Calculated properties

r²SCAN+rVV10 predicts that the reaction GaMe3 → GaMe2* + Me* (dissociative adsorption) on bare wurtzite ZnO(10-10) (1.34 nm² cell) has a Bader charge of the reacting Zn atom at the transition state of 1.18 e, a Bader charge of the reacting O atom at the transition state of -1.30 e, a Bader charge of the reacting Ga atom at the transition state of 1.43 e and a Bader charge of the reacting C atom at the transition state of -0.46 e.